[transition-state theory on r²SCAN+rVV10] a-SiO2 with an OH site density of 4.1 sites/nm², reaction O-H* + SiMe3(NHSiMe3) → O-SiMe3* + SiMe3(NH2) (SiMe3(NHSiMe3) = hexamethyldisilazane), 1.45 nm² supercell, gas pressure 10 Pa (remark: this method missed its lab check on sticking probabilities; one patch of a glass that a learned potential made; the reference surface relaxed to a lower form; the slab has a lower form): Arrhenius activation energy of the reaction from the adsorbed state (250 °C) = 0.61 eV, log10 of the prefactor of the reaction from the adsorbed state in s⁻¹ (250 °C) = 11.4, log10 of the rate constant of the reaction from the adsorbed state in s⁻¹ (250 °C) = 5.5, log10 of the reverse rate constant in s⁻¹ (250 °C) = 3.0, log10 of the reaction probability per collision (250 °C) = -3.4
[transition-state theory on rev-vdW-DF2//r²SCAN+rVV10] a-Si3N4 with 4.3 NH2/nm² and 4.3 NH/nm², reaction N-H* + HfCp(OMe)3 → N-Hf(C5H5)(OMe)2* + MeOH (HfCp(OMe)3 = (cyclopentadienyl)trimethoxohafnium) at a full inhibitor layer of acetylacetone (enol) (bound by Hacac + NH2* → C5H7O2* + NH3; 3.4 per nm²), less one molecule per cell,, 1.16 nm² supercell, gas pressure 10 Pa (remark: not checked against measurements; its edge-sharing tetrahedra may be unusually reactive; one patch of a glass that a learned potential made; the slab has a lower form; with estimated vibrations): Arrhenius activation energy of the reaction from the adsorbed state (250 °C) = 1.84 eV, log10 of the rate constant of the reaction from the adsorbed state in s⁻¹ (250 °C) = -4.6, log10 of the reverse rate constant in s⁻¹ (250 °C) = 8.8, log10 of the reaction probability per collision (250 °C) = -21.4